RS-DDH predicts that Cs2AlGaC4O12 (P-1) (-2% uniaxial deformation along [100]) has a calculated minimum direct band gap of 7.986 eV and a median optical excitation energy of 16.94 eV.
LDA gives Cr3Ge (Fm-3m) (ε_biax = -0.5% in the (111) plane) (remark: doubtful) a ΔE vs. the undeformed cell of 0.786 meV per atom and a ⟨σ∥⟩ (tension positive) of -2.249 GPa.
PBEsol predicts that RuCu3Ti5 (I-4m2) has a density of states within about 0.2 eV of the Fermi energy of 1.358 states/eV per atom.
GAM gives Pt5Cu3 (P4/mmm) an E_form of -0.09 eV per atom.
r²SCAN predicts that Ti6C5S (C2/m) (pressure: 3 GPa) has a density of states within about 0.4 eV of the Fermi energy of 0.283 states/eV per atom.
TPSS predicts that B6NP4As (P3m1) (remark: doubtful: it includes the strain energy of another functional's geometry) has an E_form of -0.18 eV per atom.
optPBE-vdW predicts that TaW3Cu2 (Cmmm) has a density of states within about 0.2 eV of the Fermi energy of 0.699 states/eV per atom.
r²SCAN gives W2Mo2CrC5 (Cm) an E_form of -0.12 eV per atom.
revTPSS gives Sc2TiNbGe2 (P-4m2) (ε_biax = +3% in the (001) plane) a density of states within about 0.2 eV of the Fermi energy of 0.703 states/eV per atom.
r²SCAN predicts that Cr3Pt (Pm-3m) has a lowest optical-branch frequency at the BZ center (negative for an imaginary mode) of 140.0 cm^-1.
r²SCAN predicts that Sc5Co4Ga (P4/mmm) (+2.4% uniaxial deformation along [100]) has a net magnetic moment μ of 0.16 μ_B/atom.
PBEsol+DMFT gives Rb3RhH6 (Fm-3m) (pressure: 1.5 GPa) a highest long-lived on-site d-electron moment in the paramagnetic (PM) phase of 0.048 μ_B and a largest unscreened (instantaneous) d-shell local moment of 1.053 μ_B.
PBEsol gives TeS (P1) a cell volume per atom of 26.2 Å3/atom.
r²SCAN gives HfZr3Ti3Tl (P3m1) a cell volume per atom of 20.8 Å3/atom.
MACE-MPA-0 (machine-learned potential) gives Al4SnSb2Se (I-42m) a lowest optical-branch frequency at the BZ center (negative for an imaginary mode) of 67.21 cm^-1.
PBEsol predicts that Cs2FeBrF6 (I4/mmm) has a cell volume per atom of 19.8 Å3/atom.
HSE06 predicts that Ag6TaNbS8 (P-4m2) has a cell parameter a of 8.669 Å, a lattice constant c of 6.128 Å, a density of 4.246 g/cm^3 and a mean distance to the closest neighbouring atom of 2.405 Å.
LDA gives Zn2GeSiN4 (I-42m) (remark: doubtful: it includes the strain energy of another functional's geometry) an E_form of -0.72 eV per atom.
PBEsol predicts that LiTiPtGa (P42/mmc) has a reflectance (589 nm) of 60.47 %, a refractive index at a wavelength of 589 nm of 3.051, a 589 nm extinction coefficient of 3.803, a refractive index at a wavelength of 193 nm of 1.105 and a 193 nm extinction coefficient of 2.077.
PET-OMat-S+D3(BJ) (machine-learned potential) predicts that ZrSn3Se8 (P-3m1) (+1.12% shear strain between [11-20] and [0001]) has a ΔE vs. the undeformed cell of 0.098 meV per atom and a shearing stress (τ) of 0.106 GPa.
rev-vdW-DF2 gives LiHgBi (Cmcm) a cell volume per atom of 23.6 Å3/atom.
HSE12s gives Ag3Cd2AsO6 (C2/m) a calculated electronic band gap of 1.58 eV.
PBEsol gives Ti4Cr3C2N5 (R3m) a net magnetic moment μ of 0.37 μ_B/atom.
rVV10 predicts that C9H7Bi3 (P-1) has an E_form of 0.37 eV per atom.